r²SCAN+rVV10 gives actinium mononitride [#62] a net magnetic moment of 0.00 μB per atom.
r²SCAN+rVV10 predicts that Cs2TlBiSb2 (cesium thallium bismuth antimonide) [#8] has a net magnetic moment of 0.00 μB per atom.
DFT (PBE) predicts that rock-salt ScP [Fm-3m] has a net magnetic moment of 0.00 μB per atom.
r2SCAN meta-GGA predicts that VWO4 (vanadium tungsten oxide) [#18] has a net magnetic moment of 0.00 μB per atom.
r2SCAN meta-GGA predicts that Li8Cu2O5 [I4/m] has a net magnetic moment of 0.00 μB per atom.
DFT (PBE) predicts that double perovskite IrLa2LiO6 has a net magnetic moment of 0.20 μB per atom.
r2SCAN meta-GGA predicts that lutetium oxide fluoride [#74] has a net magnetic moment of 0.00 μB per atom.
r²SCAN+rVV10 predicts that NeTl2Ca3O4 [P-3m1] has a net magnetic moment of 0.00 μB per atom.
r²SCAN+rVV10 predicts that RbBF4 [I-4] has a net magnetic moment of 0.00 μB per atom.
r²SCAN+rVV10 gives RbTlSe [C2/m] a net magnetic moment of 0.00 μB per atom.
HSE06 hybrid DFT predicts that Sr3Ga2P4 [C2/c] has a net magnetic moment of 0.00 μB per atom.
r2SCAN meta-GGA gives FeSbF8 [#12] a net magnetic moment of 0.00 μB per atom.